{"formula": "layered hexagonal (held flat) AlN with Sc on 41.7% of the cation sites", "case": "clamped to the wurtzite phase's (0001) plane at -2% biaxial strain, one quasi-random Al28Sc20N48 cell", "xc": "r²SCAN+rVV10", "effective coordination number of Al": 3.3, "mean bond length of Al [Å]": 1.825, "effective coordination number of Sc": 4.1, "mean bond length of Sc [Å]": 2.015, "effective coordination number of N": 3.4, "mean bond length of N [Å]": 1.885}